Calculated properties

With MACE-MPA-0 (machine-learned potential), we obtain for Ge2ZrSnO6 (R3m) (+1% biaxial strain in the (10-10) plane) an energy relative to the unstrained cell of 1.249 meV/atom and a mean in-plane stress, positive in tension of 1.346 GPa.
Calculations on a two-dimensional crystal of GaS (in the GaSe lattice) with DFT-PBEsol yield an electron affinity of 4.54 eV.
With GFN1-xTB (tight binding), we obtain for LiAg<sub>7</sub> (No. 225) a lowest optical phonon at the zone centre (negative if imaginary) of 59.89 cm⁻¹.
With DFT-PBE, we obtain for HfMo3N4 (C2/m) (+2.4% uniaxial strain along [100]) a longest distance from Mo to its first shell of neighbours of 2.257 Å and a mean transverse strain of -0.624 %.
With DFT (LDA), we obtain for Bi<sub>2</sub>Se<sub>3</sub> (No. 62) (-4.5% equibiaxial strain in (010)) an energy relative to the unstrained cell of 23.50 meV/atom and a mean in-plane stress, positive in tension of -3.323 GPa.
With DFT-PBEsol, we obtain for ZrNb3 (Cmmm) (+2.4% biaxial strain in the (001) plane) a lattice constant a of 3.377 Å, a lattice constant b of 4.894 Å, a lattice constant c of 9.053 Å, a density of 8.212 g/cm³, a mean distance to the nearest neighbour of 2.772 Å and a shortest distance from Zr to its first shell of neighbours of 2.930 Å.
With AM05, we obtain for Mg<sub>2</sub>TiO<sub>4</sub> (No. 91) (-1.5% equibiaxial strain in (001)) a calculated band gap of 3.49 eV.
With SCAN, we obtain for PbAl<sub>2</sub>ZrO<sub>6</sub> (No. 123) a mean electron effective mass of 0.73 electron masses.